crystal; space group; theory; result; experiment
Ga2MoTi3; Cmmm; DFT (r2SCAN); incompressibility 149 GPa; -
C2PaY; R-3m; DFT (r2SCAN); total magnetic moment per atom 0.0 μB/atom; -
vacancy-ordered double perovskite Cl6Cs2Sn; -; r²SCAN+rVV10; total magnetic moment per atom 0.0 μB/atom; -
Ga2S4Zn; P-42m; DFT (r2SCAN); "ρ 3.81 g cm⁻³; formation energy ΔE_cp relative to the most competing phases 9 meV atom⁻¹; cohesive energy 3.59 eV atom⁻¹"; Ga2S4Zn (phase not stated): density 3.8 g/cm³ (defect chalcopyrite structure uncertain)
B2 MnRh; -; DFT (r2SCAN); "ρ 9.38 g cm⁻³; formation energy ΔE_cp relative to the most competing phases -91 meV atom⁻¹; cohesive energy 4.75 eV atom⁻¹; N(E_F) 0.81 per eV per atom"; -
CsSrPO4; P21/m; DFT (r2SCAN); heat of formation -2.8 eV atom⁻¹; -
Zr2TiC2; C2/m; DFT (r2SCAN); incompressibility 174 GPa; -
FRb3Se; Pm-3m; r²SCAN+rVV10; heat of formation -1.9 eV atom⁻¹; -